DFT-r2SCAN predicts that Ta2MoBe2 (space group P4/mbm, tetragonal) has a ρ of 11.77 g cm⁻³, a decomposition energy ΔE_d (compound minus competing phases) of -21 meV atom⁻¹, an energy of cohesion of 6.07 eV atom⁻¹ and an electronic DOS g(E_F) of 0.46 per eV per atom. DFT-r2SCAN gives ScAsS (space group Pnma, orthorhombic) a ρ of 4.26 g cm⁻³, a decomposition energy ΔE_d (compound minus competing phases) of 111 meV atom⁻¹ and an energy of cohesion of 4.75 eV atom⁻¹.